Simulation summary

Within DFT-PBEsol, MoAg in #65 (under biaxial strain of -0.8% in the (100) plane) is found to have a density of states within about 0.2 eV of the Fermi level of 0.657 states/eV per atom, a mean Fermi velocity of 5.939 10⁵ m/s, an energy relative to the unstrained cell of 0.365 meV/atom and a mean in-plane stress, positive in tension of -0.304 GPa. Within WC, NiCu2Zn in #123 is found to have a density of states within about 0.2 eV of the Fermi level of 0.273 states/eV per atom and a mean Fermi velocity of 6.641 10⁵ m/s.